Calculated properties

r²SCAN predicts that P on the Ni site at the (110) twin boundary in MnP-type NiSi (1.47 at/nm² of solute) has a min. P-Si interatomic distance, d_min of 2.27 Å, a min. P-Ni interatomic distance, d_min of 2.28 Å, a QTAIM (Bader) atomic charge of the P solute of -1.38 e and a segregation-induced normal expansion of the grain boundary, relative to the undecorated boundary of 0.09 Å. r²SCAN predicts that P substituting for Co at the Σ11 (113)[1-10] symmetric tilt grain boundary in fluorite CoSi2 (1.07 solute atoms per nm²) has a min. P-Si interatomic distance, d_min of 2.21 Å, a min. P-Co interatomic distance, d_min of 2.24 Å and a segregation-induced normal expansion of the grain boundary, relative to the undecorated boundary of 0.08 Å. ωB97X-D3(BJ) gives gaseous P(SiH3)3⁻ (doublet, anion of: tris(silyl)phosphine) (remark: the ion is at best metastable) a smallest phosphorus–silicon internuclear separation (central atom to ligand) of 2.196 Å, a maximum P–Si distance (central atom to ligand) of 2.647 Å, a minimum bond angle θ(Si–P–Si) of 85 ° and a maximum Si-P-Si angle of 94 °.